Calculated properties

HfCuAg [I4mm]; PET-OMat-S (machine-learned potential); bulk modulus 126 GPa